Ca$_{4}$Y$_{3}$ScTe$_{8}$ (R-3m, no. 166), neutral native Y interstitial (Y$_\text{i}$), calculated in a cell of 32 atoms | DFT (r2SCAN) | density of states within about 0.4 eV of the Fermi level: 0.537 states/eV per atom
Sc$_{2}$SnS$_{4}$ (P4/mmm, no. 123), N-for-S substitution (N$_\text{S}$) (next to 4 Sc and 2 Sn), 6.25% N doping | DFT-PBEsol | density of states within about 0.4 eV of the Fermi level: 0.290 states/eV per atom
IrAg$_{8}$ (I4/mmm, no. 139) | DFT (r2SCAN) | density of states within about 0.4 eV of the Fermi level: 0.431 states/eV per atom
BiAs$_{3}$ (R-3m, no. 166), neutral missing Bi atom (v$_\text{Bi}$), calculated in a cell of 32 atoms | DFT (r2SCAN) (remark: doubtful: it relaxed to a cell whose proportions differ from the given one's by over 8%) | density of states within about 0.4 eV of the Fermi level: 0.255 states/eV per atom